Calculated properties

DFT-r2SCAN gives Ge-substituted ZnO (P63mc, Zn-site dopant fraction 2.78%, dopant concentration 1.2×10²¹ cm⁻³) (neutral dopants in a periodic supercell, undoped r2SCAN lattice parameters, without SOC) (remark: not checked against measurements) a number of free electrons per dopant atom of 2.

DFT-r2SCAN gives InGaZnO4 (R3m) with Si on 25% of the Ga sites (3.1×10²¹ cm⁻³) (crystal with Ga and Zn in separate layers, periodic array of neutral dopants, at the undoped r2SCAN lattice, no spin-orbit coupling) (remark: not checked against measurements) a number of free electrons per dopant atom of 1.

TASK on r2SCAN geometries gives cubic In2O3 (space group Ia-3) in which Si replaces 3.12% of the In atoms (9.5×10²⁰ cm⁻³) (periodic supercell, dopant charge state q = 0, site next to 6 O, undoped r2SCAN cell parameters, site point group -3, SOC not included) (remark: not checked against measurements; another form is close in energy, and other methods may prefer it) a number of free electrons per dopant atom of 1.

DFT-r2SCAN predicts that P-doped SnO2 (P42/mnm, 4.17% of Sn sites substituted, 1.1×10²¹ cm⁻³) (neutral dopants in a periodic supercell, undoped r2SCAN lattice parameters, without SOC) (remark: not checked against measurements) has a number of free electrons per dopant atom of 1.

LAK on r2SCAN geometries gives rhombohedral InGaZnO4 (R3m) with W substituting for 25% of the In (3.1×10²¹ dopants per cm³) (Ga/Zn layer-ordered crystal, periodic neutral dopants, pristine r2SCAN cell, no SOC) (remark: not checked against measurements; one dopant per cell can't show mixed charge states; dopant states pin the Fermi level, so the carrier count is an estimate) a number of free electrons per dopant atom of 0.13.

LAK on r2SCAN geometries gives Si (Fd-3m) with Te on 0.781% of the Si sites (3.9×10²⁰ cm⁻³) (periodic array of neutral dopants, at the undoped r2SCAN lattice, no spin-orbit coupling) (remark: not checked against measurements) a number of free electrons per dopant atom of 2.

TASK on r2SCAN geometries predicts that InGaZnO4 (R3m) with Zr on 11.1% of the In sites (1.4×10²¹ cm⁻³) (crystal with Ga and Zn in separate layers, periodic array of neutral dopants, at the undoped r2SCAN lattice, no spin-orbit coupling) (remark: not checked against measurements) has a number of free electrons per dopant atom of 1.

DFT-r2SCAN predicts that 4H-SiC (P63mc) with Sb on 6.25% of the Si sites (3.0×10²¹ cm⁻³) (periodic array of neutral dopants, site beside 4 C (quasi-cubic), at the undoped r2SCAN lattice, site symmetry 3m, no spin-orbit coupling) (remark: not checked against measurements; another form is close in energy, and other methods may prefer it) has a number of free electrons per dopant atom of 1.

LAK on r2SCAN geometries gives SiGe:Bi (F-43m, N_Bi = 7.3×10²⁰ cm⁻³, 3.12% of Si sites) (ordered alloy phase, periodic dopants in the neutral charge state, undoped r2SCAN lattice vectors, spin-orbit effects omitted) (remark: not checked against measurements) a number of free electrons per dopant atom of 1.

DFT-r2SCAN gives rhombohedral InGaZnO4 (R3m) with Hf substituting for 11.1% of the In (1.4×10²¹ dopants per cm³) (non-SOC calculation, crystal with distinct Ga and Zn layers, ordered array of charge-neutral dopants, local symmetry Cs, undoped lattice constants from r2SCAN) (remark: not checked against measurements; another form is close in energy, and other methods may prefer it) a number of free electrons per dopant atom of 1.

LAK on r2SCAN geometries gives Br-doped SnO2 (P42/mnm, 3.12% of O sites substituted, 1.7×10²¹ cm⁻³) (periodic array of neutral dopants, at the undoped r2SCAN lattice, site symmetry m, no spin-orbit coupling) (remark: not checked against measurements; another form is close in energy, and other methods may prefer it) a number of free electrons per dopant atom of 1.

DFT-r2SCAN gives β-Ga2O3 (space group C2/m) doped with 1.6×10²¹ cm⁻³ I (2.78% substitution on the O sublattice) (periodic array of neutral dopants, site beside 3 Ga (1 of them tetrahedral), at the undoped r2SCAN lattice, no spin-orbit coupling) (remark: not checked against measurements; forms that distort the whole host were lower) a number of free electrons per dopant atom of 1.

TASK on r2SCAN geometries gives rhombohedral InGaZnO4 (R3m) with Si substituting for 11.1% of the Ga (1.4×10²¹ dopants per cm³) (Ga/Zn layer-ordered crystal, periodic neutral dopants, pristine r2SCAN cell, no SOC) (remark: not checked against measurements) a number of free electrons per dopant atom of 1.

DFT-r2SCAN predicts that SnO2 (P42/mnm) with H on 1.56% of the O sites (8.6×10²⁰ cm⁻³) (periodic array of neutral dopants, at the undoped r2SCAN lattice, no spin-orbit coupling) (remark: not checked against measurements) has a number of free electrons per dopant atom of 1.

DFT-r2SCAN gives 3C-SiC (F-43m) with Sb on 3.7% of the C sites (1.8×10²¹ cm⁻³) (periodic array of neutral dopants, at the undoped r2SCAN lattice, no spin-orbit coupling) (remark: not checked against measurements) a number of free electrons per dopant atom of 1.

DFT-r2SCAN gives heavily Ge-doped GaN (P6₃mc) at a doping level of 9.2×10²⁰ cm⁻³ (2.08% of Ga replaced) (neutral dopants in a periodic supercell, undoped r2SCAN lattice parameters, without SOC) (remark: not checked against measurements) a number of free electrons per dopant atom of 1.

LAK on r2SCAN geometries gives β-Ga2O3 (C2/m) with F on 1.11% of the O sites (6.3×10²⁰ cm⁻³) (periodic array of neutral dopants, site beside 3 Ga (1 of them tetrahedral), at the undoped r2SCAN lattice, site symmetry m, no spin-orbit coupling) (remark: not checked against measurements; another form is close in energy, and other methods may prefer it) a number of free electrons per dopant atom of 1.

HSE06 on r2SCAN geometries predicts that rhombohedral InGaZnO4 (R3m) with Hf substituting for 11.1% of the Ga (1.4×10²¹ dopants per cm³) (Ga/Zn layer-ordered crystal, periodic neutral dopants, pristine r2SCAN cell, no SOC) (remark: not checked against measurements) has a number of free electrons per dopant atom of 1 and a theoretical undoped band-gap energy Eg0 of 2.995 eV.

TASK on r2SCAN geometries gives 4H-SiC (P63mc) with Sb on 1.56% of the C sites (7.6×10²⁰ cm⁻³) (periodic array of neutral dopants, site beside 4 Si (hexagonal), at the undoped r2SCAN lattice, site symmetry 3m, no spin-orbit coupling) (remark: not checked against measurements; another form is close in energy, and other methods may prefer it) a number of free electrons per dopant atom of 1.

LAK on r2SCAN geometries gives InGaZnO4 (R3m) with Ge on 6.25% of the Zn sites (7.7×10²⁰ cm⁻³) (crystal with Ga and Zn in separate layers, periodic array of neutral dopants, at the undoped r2SCAN lattice, no spin-orbit coupling) (remark: not checked against measurements) a number of free electrons per dopant atom of 2.

DFT-r2SCAN predicts that S-substituted GaN (P63mc, N-site dopant fraction 2.78%, dopant concentration 1.2×10²¹ cm⁻³) (neutral dopants in a periodic supercell, undoped r2SCAN lattice parameters, without SOC) (remark: not checked against measurements) has a number of free electrons per dopant atom of 1.

TASK on r2SCAN geometries gives InGaZnO4 (R3m) with Ge on 25% of the Zn sites (3.1×10²¹ cm⁻³) (crystal with Ga and Zn in separate layers, periodic array of neutral dopants, at the undoped r2SCAN lattice, no spin-orbit coupling) (remark: not checked against measurements) a number of free electrons per dopant atom of 2.

DFT-r2SCAN predicts that InP:Se (F-43m, N_Se = 7.3×10²⁰ cm⁻³, 3.7% of P sites) (periodic impurity array (q = 0), undoped r2SCAN+rVV10 latt. params., w/o SOC) (remark: not checked against measurements) has a number of free electrons per dopant atom of 1.

DFT-r2SCAN predicts that SiGe (F-43m) with P on 3.7% of the Ge sites (8.7×10²⁰ cm⁻³) (ordered alloy, periodic array of neutral dopants, at the undoped r2SCAN lattice, no spin-orbit coupling) (remark: not checked against measurements) has a number of free electrons per dopant atom of 1.